DFT results

Crystal, Symmetry, Theory, r2SCAN electron-phonon resistivity at room temperature in the lowest-resistivity direction [uOhm cm], Resistivity anisotropy ρ_max/ρ_min (r2SCAN), Phonon-limited resistivity at 77 K from the Ziman formula (r2SCAN) [uOhm cm], Temperature coefficient of the phonon-limited resistivity at room temperature in r2SCAN [% per K], Drude momentum relaxation time at room temperature calculated with r²SCAN [fs], r2SCAN plasma frequency [eV]
LaCo₂B₂, I4/mmm, DFT-r2SCAN, 19.00, 1.39, 2.92, 0.42, 14.4, 3.82